Simulation summary

harmonic transition-state theory on rev-vdW-DF2 gives the reaction Al(acac)(CH3)* → Al(acac)* + CH3* on Ru(0001) (acac: acetylacetonate) (remark: this method missed its lab check on barriers) a log10 of the forward rate constant in s⁻¹ at 200 °C of 3.6, a log10 of the forward rate constant in s⁻¹ at 300 °C of 5.2, a log10 of the forward rate constant in s⁻¹ at 400 °C of 6.3 and a log10 k_b (s⁻¹ per site, unit coverages) at 300 °C of 7.3.
harmonic transition-state theory on optB88-vdW//rev-vdW-DF2 gives the reaction of adsorbed cyclo[CCCHCHCHCH] with adsorbed O to adsorbed cyclo[CCCCHCHCH] and OH on Mo(321) (remark: the same calculation in rev-vdW-DF2 missed its lab check on barriers; the barrier may be too low, as DFT didn't follow the whole path) a log₁₀(k_1/s⁻¹), forward step, per site with θ = 1 for each adsorbed reactant, T = 200 °C of -4.6, a log₁₀(k_1/s⁻¹), forward step, per site with θ = 1 for each adsorbed reactant, T = 300 °C of -1.6, a log₁₀(k_1/s⁻¹), forward step, per site with θ = 1 for each adsorbed reactant, T = 400 °C of 0.5 and a log10 k_b (s⁻¹ per site, unit coverages) at 300 °C of 4.6.
harmonic transition-state theory on RPBE//rev-vdW-DF2 predicts that loss of one H atom from adsorbed CH3CCHCCH3 to the surface, forming CH3CCHCCH2* and H*, on Al-terminated RuAl(100) has a log10 of the forward rate constant in s⁻¹ at 200 °C of 0.2, a log10 of the forward rate constant in s⁻¹ at 300 °C of 2.3, a log10 of the forward rate constant in s⁻¹ at 400 °C of 3.8 and a log10 k_b (s⁻¹ per site, unit coverages) at 300 °C of 2.9.
harmonic transition-state theory on r2SCAN+rVV10//rev-vdW-DF2 predicts that the reaction Ir(C2H4)2(Cp)* → Ir(C2H4)2* + (Cp)* on Ir(211) (remark: the same calculation in rev-vdW-DF2 missed its lab check on barriers; it probably has a faster way to split; DFT didn't follow the whole path) has a log10 of the forward rate constant in s⁻¹ at 200 °C of 8.0, a log10 of the forward rate constant in s⁻¹ at 300 °C of 8.9, a log10 of the forward rate constant in s⁻¹ at 400 °C of 9.6, a log10 k_b (s⁻¹ per site, unit coverages) at 300 °C of -11.8 and a base-10 logarithm of the reactive sticking coefficient at 300 °C of 0.0.